{"compound": "one Ru atom on free-standing monolayer 1H-WSe2 with O in place of one Se of the upper face", "method": "RPBE on r2SCAN+rVV10 geometries", "remark": "not checked against measurements; assumes that the spin changes freely; a lower state that displaces an atom of the sheet isn't counted", "permeation barrier across the sheet, referenced to the lowest-energy site [eV]": 1.96}
{"compound": "single Ir atom on freestanding pristine monolayer 1T-PtSe2", "method": "r2SCAN+rVV10", "remark": "not checked against measurements; may not be converged; a lower state that displaces an atom of the sheet isn't counted", "permeation barrier across the sheet, referenced to the lowest-energy site [eV]": 1.59}